First-principles data

α-ThNi2P2; r2SCAN; average volume per atom 15.8 Å³/atom